Simulation summary

Pt2NiCu5 (C2/m)
functional: PET-OMat-S (machine-learned potential)
formation enthalpy: -0.04 eV/atom

BaIn2O4 (P2_1/m)
functional: revTPSS
remark: doubtful: it includes the strain energy of another functional's geometry
formation enthalpy: -1.96 eV/atom

HfVS2Se2 (P-3m1)
functional: rVV10
formation enthalpy: -1.15 eV/atom

Cu3Au-type MnPt3
functional: SevenNet-l3i5 (machine-learned potential)
formation enthalpy: -0.36 eV/atom